formula & symmetry & system & method & result & observed \\
\hline
ordered Cd$_{0.5}$Zn$_{0.5}$S$_{0.75}$Te$_{0.25}$ & P3m1 & - & DFT (r2SCAN) & a-axis lattice constant 4.073 Å; lattice parameter c 13.66 Å; crystal density 4.901 g cm⁻³; avg. NN distance r$_{NN}$ 2.458 Å & - \\
HgPbSe$_{2}$ & P-4m2 & - & hybrid DFT (HSE06) & a-axis lattice constant 4.570 Å; lattice parameter c 6.625 Å; crystal density 6.789 g cm⁻³; avg. NN distance r$_{NN}$ 2.765 Å; minimum first-shell distance around Se 2.702 Å; distance from Se to its farthest first-shell neighbor 2.953 Å & - \\
HfZr3N4 & Pmmm & - & DFT (PBEsol) & a-axis lattice constant 3.204 Å; length of lattice vector b 4.542 Å; lattice parameter c 6.430 Å; crystal density 9.018 g cm⁻³; avg. NN distance r$_{NN}$ 2.256 Å & - \\
Sr$_{2}$P$_{2}$O$_{7}$ (distrontium diphosphate) & C2/m & - & DFT (r2SCAN) & a-axis lattice constant 7.167 Å; length of lattice vector b 9.622 Å; lattice parameter c 4.771 Å; crystal density 3.576 g cm⁻³; avg. NN distance r$_{NN}$ 1.703 Å; β angle of the conventional unit cell 99.67 degrees & Sr2P2O7 (α, Pna21): density = 3.65 g/cm³ (X-ray) \\
SbSrTi & I4/mmm & +0.5% biaxial strain in the (110) plane & DFT (r2SCAN) & a-axis lattice constant 4.391 Å; lattice parameter c 17.37 Å; crystal density 5.103 g cm⁻³; avg. NN distance r$_{NN}$ 3.029 Å; minimum first-shell distance around Sb 2.916 Å; distance from Sb to its farthest first-shell neighbor 3.274 Å & - \\
chalcopyrite zinc tin diphosphide & I-42d & -0.8% uniaxial strain along [001] & hybrid DFT (HSE06) & a-axis lattice constant 5.684 Å; lattice parameter c 11.26 Å; crystal density 4.494 g cm⁻³; avg. NN distance r$_{NN}$ 2.426 Å; minimum first-shell distance around Zn 2.397 Å; distance from Zn to its farthest first-shell neighbor 2.397 Å & unstrained ZnSnP2 (I-42d): a = 5.651 Å; unstrained ZnSnP2 (chalcopyrite, I-42d): density = 4.53 g/cm³ (from lattice constants) \\
Hg2Te2Se3S & Cm & -0.75% biaxial strain in the (001) plane & r²SCAN+D3(BJ) & a-axis lattice constant 14.17 Å; length of lattice vector b 3.916 Å; lattice parameter c 7.822 Å; crystal density 7.231 g cm⁻³; avg. NN distance r$_{NN}$ 2.551 Å; minimum first-shell distance around Se 2.516 Å & - \\
CsF$_{6}$NaSe & P312 & -2% biaxial strain in the (0001) plane & DFT (r2SCAN) & a-axis lattice constant 5.649 Å; lattice parameter c 6.460 Å; crystal density 3.245 g cm⁻³; avg. NN distance r$_{NN}$ 2.099 Å; minimum first-shell distance around Cs 2.995 Å; distance from Cs to its farthest first-shell neighbor 2.995 Å & - \\
As$_{2}$CsMg$_{4}$P & P4/mmm & at 4.5 GPa & DFT (r2SCAN) & a-axis lattice constant 4.314 Å; lattice parameter c 10.09 Å; crystal density 3.634 g cm⁻³; avg. NN distance r$_{NN}$ 2.710 Å; minimum first-shell distance around Cs 3.703 Å; distance from Cs to its farthest first-shell neighbor 4.314 Å & - \\
1T-hafnium(IV) selenide & - & +0.8% uniaxial strain along [1-100] & HSE06+D3 & a-axis lattice constant 3.758 Å; lattice parameter c 6.327 Å; crystal density 7.253 g cm⁻³; avg. NN distance r$_{NN}$ 2.660 Å; minimum first-shell distance around Se 2.660 Å; distance from Se to its farthest first-shell neighbor 2.667 Å & unstrained HfSe2 (P-3m1): a = 3.747 Å, density = 7.46 g/cm³ \\
ordered Mg$_{0.25}$Cd$_{0.75}$Te$_{0.75}$S$_{0.25}$ & Cm & - & DFT (r2SCAN) & a-axis lattice constant 8.996 Å; length of lattice vector b 8.990 Å; lattice parameter c 7.762 Å; crystal density 5.035 g cm⁻³; avg. NN distance r$_{NN}$ 2.633 Å; β angle of the conventional unit cell 125.3 degrees & - \\
Cr$_{2}$MoN$_{4}$V & P3m1 & +2.4% biaxial strain in the (0001) plane & DFT (r2SCAN) & a-axis lattice constant 2.826 Å; lattice parameter c 10.42 Å; crystal density 7.076 g cm⁻³; avg. NN distance r$_{NN}$ 2.076 Å; minimum first-shell distance around N 2.046 Å; distance from N to its farthest first-shell neighbor 2.141 Å & - \\